Task: estimate the rev-vdW-DF2 result for SiI$_{2}$OCH(CH$_{3}$)$_{2}$* dissociation into CH$_{3}$CH(CH$_{3}$)O* and SiI$_{2}$* on the Si/Ti-terminated Ti$_{5}$Si$_{3}$(0001) surface (remark: the saddle has no imaginary mode on a rigid slab).
Answer: O-Si distance in the transition state (breaking bond) 3.06 Å, net Bader charge on the adsorbate in the transition state -1.46 e and zero-point correction to the forward barrier -0.04 eV